Calculated properties

We ran r2SCAN+rVV10 on a (110)-oriented chalcopyrite BeSiN2 surface (space group I-42d) and found that its E_vac − E_VBM is 6.40 eV. When a (100)-oriented Sr3P2O surface (space group P4/mbm) is calculated with r2SCAN+rVV10, the γ_surf is 0.87 J/m^2. We ran GGA-PBEsol on LiTaO2 (space group R3m) and found that its net spin moment is 0.00 μB per atom. We ran r²SCAN on Ta6Ir7Ge2As5 (space group P1) and found that its volume is 18.6 A^3/atom.